Simulation summary

## galena (PbS) (No. 225), Ar interstitial (Ar(i))
DD-RSH-CAM results
Ar–Pb nearest-neighbour bond length for charge 0: 2.93 angstrom